Computed values

Within rev-vdW-DF2, the reaction H2O2* → OOH* + H* on Mo(110) precovered with 8.9 Cl per nm² (1.12 nm² cell) (remark: this method missed its lab check on clean surfaces' barriers; only an estimate, as no saddle converged; a reactant or product has no intact minimum; the clean surface's value is doubtful) is found to have an energy of the transition state less that on the clean surface, both relative to the gas of 1.55 eV.
Within r²SCAN+rVV10//rev-vdW-DF2, the reaction Rh(MeCp)(chd)* → Rh(cyclo[CH2CHCHCHCHCH])(MeCp)* + H* on Rh(211) precovered with 7.9 NH per nm² (1.78 nm² cell, chd: 1,3-cyclohexadiene) (remark: the same calculation in rev-vdW-DF2 missed its lab check on clean surfaces' barriers; the barrier may be too low, as DFT didn't follow the whole path; the slab's lower magnetic state isn't used; it binds differently on the clean surface; the clean surface's value is doubtful) is found to have an energy of the transition state less that on the clean surface, both relative to the gas of 4.00 eV.